* CdZn2BeTe4 in Pmn21, H_{i} center: the study of a defect in HSE06 (with r2SCAN+rVV10's lattice and size correction) HSE06 donor ionization energy 1.59 eV, defect acceptor ionization energy EA − EV calculated with HSE06 0.95 eV, HSE06-calculated depth ΔE of the deepest defect level from the closer of Ec and Ev 0.95 eV, HSE06 defect formation energy of interstitial hydrogen in the +1 charge state (Fermi level at the VBM, H2 gas reservoir) 1.25 eV
* CsTi3SnBi4 in P6/mmm: r2SCAN+rVV10 ρ_calc 7.52 g/cm^3, cohesive energy Ec 3.63 eV atom⁻¹, electronic density of states at the Fermi level N(EF) 0.543 per eV per atom
* CaCdCo6F16 in I422: r2SCAN+U ρ_calc 4.97 g/cm^3, decomposition energy (negative if stable) 48 meV atom⁻¹
* Ti3Ag2N2 in R-3m, (0001) surface: r²SCAN r2SCAN E_ads(H2O, molecular) -0.30 eV